Simulation summary

triclinic C₉H₅N in #2, -1.5% biaxial strain in the (010) plane
functional: rVV10
strain energy E_s: 1.078 meV per atom
half-trace of the in-plane stress tensor (compression negative): -1.144 GPa

monoclinic AlIn₃Br₁₂ in #5, +1.6% biaxial strain in the (100) plane
functional: rev-vdW-DF2
strain energy E_s: 2.141 meV per atom
half-trace of the in-plane stress tensor (compression negative): 0.772 GPa